DFT results

According to PET-OMat-S (machine-learned potential), MgCdGe2P4 [I-4] (+2.4% biaxial strain in the (001) plane, other dimensions held) has an E_strained − E_unstrained of 11.17 meV per atom and an average of the two in-plane principal stresses (tension taken as positive) of 3.100 GPa.

At the PBE level, Mg₂HfSiO₆ [No. 146] (under uniaxial strain of +2.4% in the [0001] direction, other dimensions fixed) shows an E_strained − E_unstrained of 3.918 meV per atom and a uniaxial normal stress (compression negative) of 5.413 GPa.

At the PBEsol level, NaCuSe [P4/nmm] (-2.4% uniaxial strain along [110]) shows an E_strained − E_unstrained of 1.857 meV per atom.

At the GFN1-xTB (tight binding) level, AlB7N8 [Cm] (+2% biaxial strain in the (001) plane) shows an E_strained − E_unstrained of 12.18 meV per atom and an average of the two in-plane principal stresses (tension taken as positive) of 14.50 GPa.